First-principles data

beta-WB by r2SCAN → ΔHf -0.36 eV per atom [observed: WB (α, tetragonal Bg α-MoB-type, I41/amd): formation enthalpy -63 kJ/mol (298 K)]
YScSb2 (P4/mmm) by r2SCAN → calculated density 5.63 g/cm3, energy relative to competing phases 38 meV atom⁻¹, atomisation energy per atom 4.53 eV per atom, DOS at the Fermi level 0.12 per eV per atom
NaSnS (P-3m1, no. 164) by r²SCAN+rVV10 → atomic volume 28.9 Å^3/atom
RbLaPdO3 (C2/m, no. 12) by r²SCAN, averaged at 300 K → average hole effective mass 3.27 m_0